DFT results

| compound | symmetry | system | method | energy of formation [eV per atom] |
|---|---|---|---|---|
| PtAuAl | Cmmm | (1,1) superlattice | r²SCAN | -0.59 |